Simulation summary

According to ωB97X-D3(BJ), the exit-channel complex of the gas-phase Ir(CH3)F5 + Al(CH3)3 → Ir(CH3)2F4 + Al(CH3)2F ligand exchange (quartet) has a net unpaired spin population on the atoms from the first reactant of 1.96.